DFT results

amorphous Si3N4 with 4.3 NH2 and 4.3 NH per nm², reaction [C2H3O2]* + Ru(cymene)(chd) → [C2H3O2]Ru(cymene)* + chd (Ru(cymene)(chd) = (1,3-cyclohexadiene)(p-cymene)ruthenium) at a full inhibitor layer of acetic acid (bound by AcOH + NH2* → C2H3O2* + NH3; 4.3 per nm²), less one molecule per cell,, 1.16 nm² cell, gas at 10 Pa by transition-state theory on optB88-vdW//r²SCAN+rVV10 (remark: not checked against measurements; from a constrained structure, not a true saddle; its edge-sharing tetrahedra may be unusually reactive; one patch of a glass that a learned potential made; the slab has a lower form; the true top may be higher; with estimated vibrations) → log10 of the surface reaction rate constant relative to the adsorbed state, k in s⁻¹, T = 250 °C -15.3
amorphous gallium-zinc oxide (1:1 Ga:Zn), O atom (bonded to 2 Ga and 2 Zn at 1.90 to 2.11 Å), defect-free, quenched sample 2 by HSE06 on r²SCAN geometries (remark: such values missed their lab check; a learned potential made the glass) → ¹⁷O quadrupole coupling constant (C_Q) 1.85 MHz
underdense amorphous InGaZnO4 of density 4.75 g/cm³, H atom (neighbours In at 1.79 Å (which has 4 O), In at 2.13 Å (5 O); nearest O at 2.63 and 2.78 Å) at an O vacancy holding two H (charge 0; as two H on metals; the missing O was bonded to 2 In, 1 Ga and 1 Zn; nearest metals In at 2.0 Å, Ga at 2.3 Å, In at 2.5 Å, Zn at 2.5 Å and Zn at 3.4 Å) by DFT (r2SCAN) (remark: such values missed their lab check, which had only other elements; a learned potential made the glass) → ²H C_Q 0.057 MHz, quadrupolar asymmetry 0.24
Al2O3/InAs(001) stack (In-terminated substrate), Al atom (bonded to 4 O at 1.69 to 1.85 Å; 1.8 Å into the amorphous Al2O3 from the interface) in a stack by HSE06 ΔSCF (remark: atoms' shifts narrowly missed their lab check; one small model of the interface; the frozen core made Al's shifts 12% off in test molecules) → Al 2p CLS vs. mean BE inside a-Al2O3 -0.17 eV
CHCC* dissociation to CH* + C2* on NbSi2(10-12)-Si by optB88-vdW//rev-vdW-DF2 (remark: the same calculation in rev-vdW-DF2 missed its lab check; the surface itself rearranges) → forward activation barrier from the adsorbed reactant 1.39 eV
monoclinic (P21/c) Hf0.5Zr0.5O2 with Si on 6.25% of the cation sites, clamped to the polar phase's (001) plane at +1% biaxial strain, in its own lowest orientation, one quasi-random Hf15Zr15Si2O64 cell by DFT-LDA (remark: not checked against measurements) → pseudocubic lattice parameter, shortest axis 5.029 Å, intermediate pseudocubic lattice constant 5.098 Å, longest pseudocubic lattice constant 5.279 Å
zincblende AlN doped with O on 6.25% of anion sites and compensated by vacancies on 2.08% of cation sites, stress-free, Al47N45O3 cell by r²SCAN+rVV10 → effective coordination number of aluminum 4.0, average bond length of Al 1.884 Å, effective coordination number of nitrogen 4.0, average bond length of N 1.887 Å, effective coordination number of oxygen 3.0, average bond length of O 1.819 Å
non-crystalline HfO2 with 6.7 surface OH groups per square nanometer, reaction Hf(NMe2)4 → HfC8H24N4(H)* (in which the surface's O-H bond parts, with what it took from the surface in brackets; Hf(NMe2)4 = tetrakis(dimethylamido)hafnium) at a full inhibitor layer of (diethylamino)trimethylsilane (bound by SiMe3(NEt2) + H* → SiC3H9* + C4H11N; 2.5 per nm²), less one molecule per cell,, 1.19 nm² cell, gas at 10 Pa by transition-state theory on optB88-vdW//r²SCAN+rVV10 (remark: not checked against measurements; one patch of a glass that a learned potential made; with estimated vibrations) → log10 of the surface reaction rate constant relative to the adsorbed state, k in s⁻¹, T = 250 °C 6.1